Simulation summary

PBEsol on HSE06 geometries run on c-boron nitride, Mn(B) center, charge 0, spin 2, about D2d symmetry, nucleus: B with 4 N at 1.54 to 1.58 Å, 2.6 Å from the atom with the most spin, mean of 8 alike (remark: the ground state is unsure; the sign means little, as η is near 1) finished: ¹¹B quadrupolar coupling constant C_Q = -0.23 MHz